Crystal  Space group  Theory  Remark  Result  experimental value
NaAu(SH)2  C2  r2SCAN  -  V/N 19.2 Å^3/atom  -
K3Be4P5O18  P-1  a learned potential, on a structure that the potential relaxed and DFT didn't  -  MLIP-relaxed volume (no DFT relaxation) 14.01 Å^3/atom; ΔEf with both energy and relaxation from an ML potential instead of DFT -2.745 eV per atom; MLIP energy above competing phases (MLIP-relaxed structure, no DFT relaxation) 50 meV/atom  -
lead bismuth oxybromide (PbBiO2Br)  I4mm  r2SCAN with spin-orbit coupling  -  electronic band gap Eg at the r²SCAN+SOC level 1.92 eV  PbBiO2Br (anti-ThCr2Si2 type): band gap 2.47 eV
bismuth(III) telluride (Bi2Te3)  R-3m  PBE+D3  -  mass density 7.89 g/cm³  density 7.86 g/cm³ (trigonal)
Na4CaBi2  R-3m  r2SCAN, of the electrons alone  -  birefringence magnitude 0.039; refractive index 3.158  -
HfOCl2  Immm  r2SCAN+rVV10  without LO-TO splitting  highest optical phonon frequency at Γ 488 cm-1  -
TaO2(OCN)  P21  r2SCAN  without LO-TO splitting  highest optical phonon frequency at Γ 2367 cm-1  -
GaNbTe  P4/nmm  r2SCAN+rVV10  -  mass density 8.24 g/cm³; energy above the convex hull of competing phases 83 meV/atom; atomization energy per atom 4.49 eV per atom; DOS(EF) 0.44 per eV per atom  -